Sr2SbSnP (P2_1/m, monoclinic), (010) face, thickness t = 4.4 Å | optB88-vdW | ionization energy: 4.06 eV
BaCaHgBi2 (Cmc21), (010) surface, 9.3 Å film | PBEsol | ionization energy: 2.25 eV
Ag2HgGeSe2Te2 (Fmm2, orthorhombic), (110) face, thickness t = 6.1 Å | HSE06 (remark: doubtful: the cells may differ in a second way, such as a distortion that only some of them made, so their differences needn't come from the stated change) | ionization energy: 5.88 eV
KLiO (Cmce, orthorhombic), (010) face, thickness t = 9.5 Å | r2SCAN+D4 | ionization energy: 4.03 eV
K2Cd3SnP4 (Cm, monoclinic), (010) face, thickness t = 4.3 Å | optB88-vdW | ionization energy: 3.48 eV
PtSn2Nb2S10 (Cm), sheet, 1 layer | HSE06+D3(BJ) | ionization energy: 5.93 eV
Ba2CdAsBi (Cmc2_1, orthorhombic), (110) face, thickness t = 9.1 Å | PBEsol | ionization energy: 2.67 eV
Cs2IrOCl5 (Cmcm, orthorhombic), (001) face, thickness t = 8.6 Å | HSE06 | ionization energy: 7.21 eV